DFT results

formula	symmetry	system	theory	remark	result
Yb$_{3}$Co	Pnma, #62	(100) surface plane, 10.7 Å thick film	r2SCAN+rVV10	doubtful: it includes the strain energy of another functional's geometry	γ$_{surf}$ 1.21 J/m2
InWO$_{4}$F	C2/m, #12	N substitutional on O (site 1 of 3), substitution level 1/16	r2SCAN meta-GGA	-	M$_{tot}$ per cell 1 μB; max. atomic spin moment m$_{s}$ 0.636 μB